First-principles data

formula; system; functional; remark; quadrupole coupling C_Q of ¹¹⁵In [MHz]
amorphous indium gallium zinc oxide with an atomic ratio of In:Ga:Zn = 4:1:1; "In atom (bonded to 5 O; 3.91 Å from the defect) at an O vacancy holding one H (charge +1; as H on metal; the missing O was bonded to 3 In and 1 Ga; nearest metals In at 2.2 Å, In at 2.2 Å, In at 2.3 Å, Ga at 2.4 Å and In at 3.1 Å)"; LAK on r2SCAN geometries; "such values missed their lab check, which had only other elements; a learned potential made the glass"; -81